Calculated properties

* aqueous-phase [Ni(C5HF6O2)(H2O)4]+, octahedral, triplet, ligand bound by 2 carbonyl O; ligand, in any protonation state: hexafluoroacetylacetonate: B3LYP-D4/C-PCM with no outer waters highest harmonic vibrational frequency 3822 1/cm
* aqueous [ZrCl3(H2O)4]⁺, pentagonal bipyramidal, singlet: B3LYP-D4/C-PCM with no outer waters highest harmonic vibrational frequency 3817 1/cm
* aqueous [Ga(H3SiO4)2(H2O)4]⁺, octahedral, singlet, ligand bound by 2 O, protonated at O ×6; ligand, in any protonation state: silicate: B3LYP-D4/C-PCM with no outer waters highest harmonic vibrational frequency 3811 1/cm
* aqueous C3H5N2⁺ ion, singlet, protonated at ring N ×2; ligand, in any protonation state: imidazole: B3LYP-D4/C-PCM with no outer waters highest harmonic vibrational frequency 3582 1/cm
* aqueous [In(NH3)2(H2O)4]³⁺, octahedral, singlet: B3LYP-D4/C-PCM with no outer waters highest harmonic vibrational frequency 3798 1/cm
* [Pt(C2H8N2)(H2O)2]²⁺ complex in water, square planar, singlet, ligand bound by 2 amine N; ligand, in any protonation state: ethylenediamine: B3LYP-D4/C-PCM with no outer waters highest harmonic vibrational frequency 3774 1/cm
* [SbCl3(OH)]- (solvent: water), seesaw geometry, singlet state: B3LYP-D4/C-PCM with no outer waters highest harmonic vibrational frequency 3736 1/cm
* aqueous [Co(CH2N5)2(H2O)4], octahedral, quartet, ligand bound by 2 ring N; ligand, in any protonation state: 5-aminotetrazolate: B3LYP-D4/C-PCM with no outer waters highest harmonic vibrational frequency 3825 1/cm
* aqueous [Cd(H2PO4)(H2O)5]⁺, octahedral, singlet, ligand bound by 1 phosphoryl O, protonated at phosphoryl O ×2; ligand, in any protonation state: phosphate: B3LYP-D4/C-PCM with no outer waters highest harmonic vibrational frequency 3828 1/cm
* water-solvated dianion C4H5NO4²⁻, singlet; ligand, in any protonation state: iminodiacetate: B3LYP-D4/C-PCM with no outer waters highest harmonic vibrational frequency 3531 1/cm
* [Cu(HPO4)(H2O)4] dissolved in water, square pyramidal, doublet, ligand bound by 1 phosphoryl O, protonated at phosphoryl O; ligand, in any protonation state: phosphate: B3LYP-D4/C-PCM with no outer waters highest harmonic vibrational frequency 3811 1/cm
* aqueous-phase [NiCl2(H2O)4]+, octahedrally coordinated, doublet spin state: B3LYP-D4/C-PCM with no outer waters (remark: spin-contaminated) highest harmonic vibrational frequency 3820 1/cm